Computed values

crystal & space group & case & theory & result \\
\hline
ZnMgSn6O8 & - & ultrathin sheet & r2SCAN meta-GGA & hole mass (harmonic mean over directions) 6.087 m_e \\
AlTi2Mo & Fm-3m & - & PET-OMat-S (machine-learned potential) & longitudinal speed of sound in a polycrystal 6.081 km/s; transverse speed of sound in a polycrystal 2.867 km/s; elastic Debye temperature 381.0 K \\
SnZrSe4 & - & ultrathin sheet, +1.6% biaxial strain in its plane & DFT-LDA & work function 6.1 eV \\
MoWSn2Se8 & Imm2 & -2.4% uniaxial strain along [001] & rev-vdW-DF2 & volume 23 Å³/atom \\
SnZnAg2S4 & I-42m & -0.75% biaxial strain in the (110) plane & optB88-vdW & energy relative to the unstrained cell 0.719 meV/atom; mean in-plane stress, positive in tension -0.656 GPa \\
Sc7InN8 & P2/m & at 12 GPa & HSE06 hybrid DFT & calculated band gap 1.4 eV \\
Ba8Sb4OH2 & I4/mmm & -1.2% biaxial strain in the (001) plane & PET-OMat-S (machine-learned potential) & energy relative to the unstrained cell 2.302 meV/atom; mean in-plane stress, positive in tension -0.871 GPa \\
B2NSb & P-6m2 & - & r2SCAN+rVV10 & formation energy 1.6 eV/atom \\
Sn3CdS4 & R-3m & -3% uniaxial strain along [0001] & GGA-PBE & volume 24 Å³/atom \\
Co6MgSi6 & P6/mmm & on the lattice of MgCo6Ge6 & GGA-PBE & calculated band gap 0.0 eV \\
IrPtRu3Si5 & P4mm & - & optB86b-vdW & calculated band gap 0.0 eV \\
LuScO3 & P3m1 & +3.6% biaxial strain in the (0001) plane, other dimensions held & GGA-PBE & mean distance to the nearest neighbour 2.191 Å; shortest distance from Sc to its first shell of neighbours 2.090 Å; longest distance from Sc to its first shell of neighbours 2.120 Å \\